- MgMnSn<sub>4</sub> [#140]: DFT (r2SCAN) distance between the nearest manganese and tin atoms 2.90 angstrom, distance between the nearest magnesium and manganese atoms 2.94 angstrom
- Ca<sub>3</sub>Ni<sub>8</sub>Ga [#160]: DFT (r2SCAN) Ni–Ni nearest-neighbor distance 2.40 angstrom, distance between the nearest nickel and gallium atoms 2.77 angstrom, distance between the nearest calcium and nickel atoms 2.78 angstrom
- C<sub>26</sub>H<sub>32</sub>N<sub>6</sub>NiO<sub>8</sub> [#2]: r²SCAN+rVV10 distance between the nearest hydrogen and oxygen atoms 0.98 angstrom, distance between the nearest nitrogen and hydrogen atoms 1.02 angstrom, distance between the nearest hydrogen and carbon atoms 1.08 angstrom, distance between the nearest nitrogen and oxygen atoms 1.23 angstrom, C–C nearest-neighbor distance 1.39 angstrom, distance between the nearest nickel and oxygen atoms 2.04 angstrom
- Ni15ZnSi4 [P4/mmm]: DFT (r2SCAN) distance between the nearest nickel and silicon atoms 2.41 angstrom, Ni–Ni nearest-neighbor distance 2.44 angstrom, distance between the nearest nickel and zinc atoms 2.46 angstrom